## ZnSiN2 (R-3m), +5.4% shear strain between [0001] and [11-20]
DFT (PBE) results
m_h* (harmonic average over directions): 0.663 m0

## SnSiC2 (P3m1, No. 156)
DFT-LDA results
m_h* (harmonic average over directions): 0.542 m0

## MgZn2S2Se (P3m1), at 1 GPa
DFT (PBE) results
a: 3.954 Å
length of lattice vector c: 9.706 Å
crystal density: 3.768 g/cc
average nearest-neighbor distance: 2.377 Å
shortest Se–neighbor distance in the first coordination shell: 2.449 Å
distance from selenium to the furthest atom in its first coordination sphere: 2.583 Å

## Ni2Cu (Fm-3m), at 20 GPa
DFT (PBEsol) results
magnetic moment per atom: 0.32 μ_B/atom

## Be2ZnCdO4 (Pm, No. 6), -0.5% uniaxial strain along [100]
DFT (PBE) results
electron band mass: 0.32 m0

## WMo2 (P-3m1)
SCAN results
calculated band gap: 0.00 eV

## Zn5STe4 (R3m, No. 160), +2.4% biaxial strain in the (0001) plane, other dimensions held
PET-OMat-S (machine-learned potential) results
total energy per atom referenced to zero strain: 10.31 meV per atom
mean in-plane stress σ_∥ (positive = tensile): 2.337 GPa

## NaCoGe2O6 (C222, No. 21)
PBE+U results
a: 5.817 Å
cell length b: 10.07 Å
length of lattice vector c: 5.623 Å